Simulation summary

- Ga3 Te4 (I4₁/amd), point defect Ge(Ga) (6-fold site), 1 in 12: DFT-r2SCAN (remark: doubtful: it includes the strain energy of another functional's geometry) ΔE_sub 0.51 eV